monoclinic hafnium oxide in P2₁/c, no. 14, Ruᵢ, total magnetization (μB): 0 for q = 0, 1 for q = -1, metastable minimum for q = 0 by DD-r2SCAN (remark: a lower electronic state was found; one charge is never the lowest (negative U); the host also self-traps holes; such barriers missed their lab check, and real ones can be far lower) -> Marcus barrier for valence-band hole capture by the -1 charge state 1.68 eV